DFT results

Within DD-PBE0, N_O in amorphous Ga-Zn oxide (Ga:Zn = 2:1) (at an O site with original Ga–O bond lengths of 1.89, 1.93 and 1.96 Å) (remark: a learned potential made the glass; not checked against measurements, and a related check on crystals missed; one site in one model; includes a lasting rearrangement of the glass) is found to have a reaction energy of filling the O vacancy (negative if favourable) (from ½N2, charge 0 when empty and -1 when filled, Fermi level at the conduction band minimum) of -1.88 eV and a reaction energy of filling the O vacancy (negative if favourable) (from ½N2, charge +2 when empty and -1 when filled, Fermi level at the conduction band minimum) of -2.60 eV.
B on Si's site next to C on Si's site in β-Si3N4 (P63/m) (charge +1, spin 1, about Cs symmetry, nucleus: B with 4 N at 1.55 to 1.61 Å, part of the defect, 1.61 Å from the atom with the most spin) was studied in HSE06 hybrid DFT, where its quadrupole coupling eQVzz/h of ¹¹B equals 1.01 MHz, its field-gradient asymmetry η equals 0.15, its net spin on the atom (in its Voronoi cell) equals -0.018 electrons, its net s spin on the atom (in its PAW sphere) equals -0.007 electrons and its net p spin on the atom (in its PAW sphere) equals -0.020 electrons.
The reaction Ti(hfac)* + Hhfac(g) → Ti(hfac)2* + H* (on O) at a top Ti atom (originally bonded to 5 O) on bare anatase TiO2(101) surface (1.55 nm² surface cell) was studied in HSE06-D3(BJ)//r2SCAN+rVV10 (remark: not checked against measurements; a state may be metastable; crowded by its periodic images), where its reaction energy of the ligand's uptake equals -0.10 eV.
Within RPBE//r2SCAN+rVV10, the reaction H2 → H* + H* (dissociative adsorption) on bare surface of amorphous InGaZnO4 (1.16 nm² supercell) (remark: r2SCAN+rVV10 missed its lab check on barriers; a product with both H on O may be much lower; one patch of a glass that a learned potential made) is found to have a reverse barrier of 0.64 eV.